Simulation summary

formula  case  method  remark  In 3d core-level shift (CLS) from the mean In binding energy in the pristine film [eV]
amorphous InGaZnO4 (cooled at 3 K/ps)  In atom (neighbours O at 2.03, 2.09, 2.11, 2.19 and 2.27 Å; nearest metal Zn at 3.07 Å), defect-free, quenched sample 5  LAK ΔSCF on r2SCAN geometries  not checked against measurements; a learned potential made the glass  -0.18